Simulation summary

[LDA] cubic NaCaHfNbO₆ (F4̄3m) (remark: doubtful): hole mass (harmonic mean over directions) = 1.432 m_e
[LDA] monoclinic SbPO₅ (C2/c), under +2.4% shear between [010] and [100] (remark: doubtful): hole mass (harmonic mean over directions) = 2.710 m_e
[GGA-PBE] orthorhombic Pb₃HfSn₂O₉ (Cmmm) (remark: doubtful): hole mass (harmonic mean over directions) = 1.691 m_e
[GGA-PBE] orthorhombic ScBa₂NbO₆ (Amm2), lattice fixed to that of ScPb₂NbO₆ (remark: doubtful): hole mass (harmonic mean over directions) = 1.661 m_e
[GGA-PBE] monoclinic InGaS₃ (C2/m) (remark: doubtful: the gap is so narrow that the bands may be inverted): hole mass (harmonic mean over directions) = 0.183 m_e
[r²SCAN] TaSbO5 (Pmc21): hole mass (harmonic mean over directions) = 1.785 m_e
[GGA-PBEsol] In5Cl9 (R-3c), at 6 GPa: hole mass (harmonic mean over directions) = 1.335 m_e
[revPBE] cubic BaTiO₃ (remark: doubtful): hole mass (harmonic mean over directions) = 1.238 m_e
[GGA-PBE] orthorhombic Sr₂ZrHfO₆ (Pmm2) (remark: doubtful): hole mass (harmonic mean over directions) = 1.391 m_e
[GGA-PBE] rhombohedral Tl₃AsS₃ (R3m), under +6.75% shear between [0001] and [112̄0]: hole mass (harmonic mean over directions) = 0.377 m_e
[revTPSS] orthorhombic Nb₂O₅ (Pbam), uniaxially strained by +0.5% along [010] (remark: doubtful): hole mass (harmonic mean over directions) = 3.948 m_e
[GLLB-SC] SrTiO3 (Amm2) (remark: doubtful): hole mass (harmonic mean over directions) = 1.284 m_e
[PW91] rhombohedral ScYO₃ (R3c) (remark: doubtful): hole mass (harmonic mean over directions) = 1.855 m_e
[rev-vdW-DF2] 3R-MoSSe (R3m), -2% uniaxial strain along [11-20]: hole mass (harmonic mean over directions) = 0.896 m_e, energy relative to the unstrained cell = 4.631 meV/atom, uniaxial stress, positive in tension = -3.907 GPa
[PBEsol+D3] monoclinic InGa₂Al₃P₆ (Cm), uniaxially strained by -0.8% along [001]: hole mass (harmonic mean over directions) = 0.280 m_e
[GGA-PBE] monoclinic ordered AgBr₀.₅I₀.₅ (C2/m), under +2.4% shear between [010] and [100] (remark: doubtful): hole mass (harmonic mean over directions) = 0.529 m_e